Simulation summary

[HSE06 on r2SCAN geometries] GaP (F-43m) with Te on 3.12% of the P sites (7.7×10²⁰ cm⁻³), periodic array of neutral dopants, at the undoped r2SCAN lattice, no spin-orbit coupling (remark: this method missed its lab check; the sampled k-points may miss some valleys): Fermi level position with respect to the valence band edge (E_F − E_v) = 2.431 eV, optical effective mass of electrons m*_opt = 0.407 m_0, unscreened plasma energy ħω_p = 1.62 eV